First-principles data

Au$_{6}$Ca$_{2}$Si (Fm$\bar{3}$m) | r2SCAN | V$_{zz}$(Ca) 0.00 ×10²¹ V/m² | V$_{zz}$(Si) 0.00 ×10²¹ V/m²
Au$_{2}$Mg$_{4}$Ge (R$\bar{3}$m) | r2SCAN | V$_{zz}$(Ge) 6.72 ×10²¹ V/m² | asymmetry parameter η of the Ge EFG tensor 0.00 | unsigned quadrupole coupling constant (QCC) of Ge 31.8 MHz | highest nuclear quadrupole resonance frequency of germanium 5.31 MHz
NiCaGeH (P4/nmm) | r2SCAN | V$_{zz}$(H) -0.09 ×10²¹ V/m² | asymmetry parameter η of the H EFG tensor 0.00 | unsigned quadrupole coupling constant (QCC) of H 0.0060 MHz | highest nuclear quadrupole resonance frequency of hydrogen 0.0045 MHz
Al$_{2}$Au$_{4}$Gd$_{3}$ (C2/m) | r2SCAN | V$_{zz}$(Al) 2.96 ×10²¹ V/m² | asymmetry parameter η of the Al EFG tensor 0.45 | unsigned quadrupole coupling constant (QCC) of Al 10.5 MHz | highest nuclear quadrupole resonance frequency of aluminum 3.03 MHz